Calculated properties

Within LAK on r2SCAN geometries, an O atom (bonded to 4 In; 2.78 Å from the defect) at an O vacancy holding one H (charge +1; as H on metal; the missing O was bonded to 4 In; nearest metals In at 2.2 Å, In at 2.3 Å, In at 2.3 Å, In at 2.6 Å and In at 3.9 Å) in amorphous In2O3 (remark: such values missed their lab check; a learned potential made the glass; the sign means little, as η is near 1) is found to have a C_Q(¹⁷O) of 1.72 MHz.

the product complex of the gas-phase abstraction Co(acac)2 + NH2 → Co(CH3C(O)CHC(CH2)O)(acac) + NH3 (quintet; acac: acetylacetonate) was studied in PBE0-D3(BJ)//ωB97X-D3(BJ) (remark: not checked against measurements), where its enthalpy minus the summed enthalpies of the isolated reactants, all at 298 K equals -89.8 kJ mol⁻¹.

Within r2SCAN on HSE06 geometries, the Nb–Sc complex (Nb_Zr–Sc_Zr) in m-zirconia (charge +1, spin 1/2, about C1 symmetry, nucleus: O with 3 Zr at 2.06 to 2.23 Å, 2.61 Å from the atom with the most spin) (remark: a lower, rearranged state exists; in a test radical the isotropic part was over 25% off the all-electron value) is found to have an isotropic ¹⁷O hyperfine constant A_iso of -20.7 MHz and a ¹⁷O anisotropic HFCC A_aniso (A∥ = A_iso + 2A_aniso) of -17.1 MHz.

The N–Na complex (N_O–Na_Mg) in MgO (magnesium oxide) (Fm3̄m, no. 225) (ground-state configuration in each charge state) was studied in HSE (remark: the supercell may bias an open shell's anisotropy; not checked against measurements), where its shift of the defect formation energy on -1.5% hydrostatic volume change, q = -1, Fermi level pinned at the valence band maximum equals 134 meV, its shift of the defect formation energy on +1.5% hydrostatic volume change, q = -1, Fermi level pinned at the valence band maximum equals -133 meV, its change in defect formation energy at -2% biaxial strain in the (001) plane, most favorable orientation, charge state -1, Fermi level at the VBM equals 195 meV, its change in defect formation energy at +2% biaxial strain in the (001) plane, most favorable orientation, charge state -1, Fermi level at the VBM equals -265 meV, its strain-induced shift in formation energy for the lowest-energy defect orientation, uniaxial stress along [110], -1% strain, q = -1, EF = E_VBM equals 20 meV and its strain-induced shift in formation energy for the lowest-energy defect orientation, uniaxial stress along [110], +1% strain, q = -1, EF = E_VBM equals -105 meV.